Simulation summary

LaYGaAl [F-43m] / DFT-r2SCAN / N_5d(EF) of La in states/(eV·La atom): 0.37 / N_4f(EF) of La in states/(eV·La atom): 0.088 / N_4d(EF) of Y in states/(eV·Y atom): 0.42 / N_4s(EF) of Ga in states/(eV·Ga atom): 0.057 / N_4p(EF) of Ga in states/(eV·Ga atom): 0.18 / N_3p(EF) of Al in states/(eV·Al atom): 0.24
Na6RaO4 [P42/nmc] / DFT-r2SCAN / energy above hull (E_hull): 44 meV per atom / crystal binding energy relative to isolated atoms: 3.28 eV atom⁻¹ / density: 3.82 g/cc / formation energy per atom including spin-orbit coupling: -1.527 eV atom⁻¹
CsNa2BN2 [I4/mmm] / DFT-r2SCAN / nearest-neighbour bond length d(B–N): 1.35 Å / nearest-neighbour bond length d(Na–N): 2.51 Å / nearest-neighbour bond length d(Cs–B): 3.18 Å
barium telluride [P63/mmc] / r²SCAN+rVV10 / energy above hull (E_hull): 79 meV per atom / crystal binding energy relative to isolated atoms: 4.40 eV atom⁻¹ / density: 5.13 g/cc / formation energy per atom including spin-orbit coupling: -2.029 eV atom⁻¹; vs measured: BaTe (Fm-3m): cohesive energy 707 kJ/mol (heats of formation), formation enthalpy -269.6 kJ/mol; BaTe (phase not stated): density 5.13 g/cm³ (cubic)
cubic double perovskite Ba2YIrO6 / DFT-HSE06 / electron effective mass: 1.10 m₀
strontium orthogermanate [Fddd] / DFT-r2SCAN / average QTAIM charge of Sr: 1.63 e / average QTAIM charge of Ge: 2.38 e / average QTAIM charge of O: -1.41 e
C10H12Br10S8 [P-1] / r²SCAN+rVV10 / energy above hull (E_hull): 146 meV per atom / crystal binding energy relative to isolated atoms: 3.62 eV atom⁻¹ / density: 2.75 g/cc
CaZnMn3Si5O15 [P-1] / r²SCAN+U / number of electrons in occupied 3d states per Zn atom: 9.9 / barycentre of the filled part of the Zn 3d band referenced to the valence band edge Ev: -5.28 eV / number of electrons in occupied 3d states per Mn atom: 5.2 / barycentre of the filled part of the Mn 3d band referenced to the valence band edge Ev: -2.27 eV / number of electrons in occupied 3p states per Si atom: 0.9 / barycentre of the filled part of the Si 3p band referenced to the valence band edge Ev: -5.88 eV
Ni3GaB [P63/mmc] / DFT-r2SCAN / plasma energy ħω_p: 4.10 eV / RMS Fermi velocity: 3.63 ×10⁵ m/s / product of resistivity and mean free path: 11.5 ×10⁻¹⁶ Ω m² / minimum plasma frequency: 3.98 eV / plasma frequency along the direction where it is highest: 4.34 eV / best-axis ρλ: 10.6 ×10⁻¹⁶ Ω m²
CsAu(SeO4)2 [C2/m] / DFT-r2SCAN / hole eff. mass (b direction): 1.8 m₀
YNi4Zn [F-43m] / DFT-r2SCAN / CIELAB lightness L*: 83 / a* value: 0.00 / b* coordinate in CIELAB colour space: 15 / chroma C*: 15
Mn2O(PO4) [C2/c] / DFT-HSE06 / magnitude of the largest Mn magnetic moment within atomic spheres: 4.24 μB
TiSnS3 [P21/m] / r²SCAN+rVV10 / second-order elastic constant C46: 3.1 GPa
EuSnI4 [P2/m] / r²SCAN+rVV10 shifted to the HSE06 gap / calculated energy difference ΔE (absorption onset minus band gap): 0.20 eV / direct absorption edge (α = 10 μm⁻¹): 4.91 eV / direct absorption coefficient at 589 nm: 0.00 per μm / photovoltaic efficiency limit of a 0.5 μm film from direct optical transitions: 6.5 %
Gd3Lu5O12 [P1] / DFT-r2SCAN / electron effective mass along a direction 12° from [011]: 0.53 m₀ / electron effective mass along a direction 9° from [110]: 0.54 m₀ / electron effective mass along a direction 7° from [101]: 0.55 m₀
ordered CaAu2Ga0.5Al1.5 [P-4m2] / DFT-r2SCAN / plasma energy ħω_p: 5.29 eV / RMS Fermi velocity: 7.57 ×10⁵ m/s / product of resistivity and mean free path: 13.7 ×10⁻¹⁶ Ω m² / minimum plasma frequency: 2.97 eV / plasma frequency along the direction where it is highest: 6.13 eV / best-axis ρλ: 10.3 ×10⁻¹⁶ Ω m²